Simulation summary

1. Zr3Ir2RhIn3 (space group P-62m): DFT-r2SCAN theoretical electronic band gap 0.00 eV
2. NiRh3Co4 (space group P4mm): PBEsol+DMFT theoretical electronic band gap 0.00 eV
3. HgAl2Te4 (space group P-42m): DFT (LDA) elastic tensor component C33 49.89 GPa, elastic tensor component C44 21.29 GPa, νH 0.296, polycrystalline longitudinal elastic wave velocity vl 3.213 km s⁻¹, S-wave velocity of the polycrystalline material 1.730 km s⁻¹, θD from elastic constants 183.8 K
4. CuAg2N (space group C2/m): DFT-r2SCAN formation energy from the elements 0.65 eV/atom
5. MnNi2Al3 (space group P4/mmm): DFT-r2SCAN mean atomic volume 12.4 Å³/atom
6. Co5AlCu (space group I4mm), on the lattice of Co5NiCu: DFT-r2SCAN magnetic moment 1.12 Bohr magnetons per atom
7. Au2AlGaS4 (space group I222): GW (G₀W₀@HSE06) theoretical minimum direct energy gap 2.130 eV
8. Ag3CuBr8 (space group R-3m), at 2 GPa: revTPSS electronic density of states near the Fermi level (within about 0.4 eV) 0.797 states/eV per atom